DFT results

gaseous MoCl2(CO), name: carbonyldichloromolybdenum by binary-encounter-Bethe (BEB) theory on Hartree-Fock orbitals with an ωB97M-V threshold (remark: not checked against measurements; Hartree-Fock's electronic state may differ from DFT's; a ground state's spin is unsure) → total ionization cross section at an incident electron energy of 70 eV 13.2 Å², total ionization cross section at an incident electron energy of 100 eV 12.9 Å², total ionization cross section at an incident electron energy of 200 eV 10.4 Å², total ionization cross section at an incident electron energy of 500 eV 6.13 Å², total ionization cross section at an incident electron energy of 1000 eV 3.73 Å²
quartz (SiO<sub>2</sub>) in P3<sub>2</sub>21, point defect Fe<sub>Si</sub>, charge -2, spin 2, about C2 symmetry, nucleus: Si with 4 O at 1.56 to 1.65 Å, 3.11 Å from the atom with the most spin, mean of 2 alike by DD-PBE0 on HSE06 geometries → spin density integrated over the atom's Voronoi cell 0.006 electrons
KTaO3 in Pm-3m by DFT (LDA) (remark: the same calculation in r2SCAN+rVV10 missed its lab check; the soft mode is very sensitive to the pseudopotentials) → static dielectric constant (at 0 K) 161
reaction N(CH3)2* + NH3* → HN(CH3)2* + NH2* on Mo/N-terminated β-Mo2N(001) by RPBE//rev-vdW-DF2 (remark: the program warned about an electronic state) → E<sub>a</sub> relative to separately adsorbed reactants 0.07 eV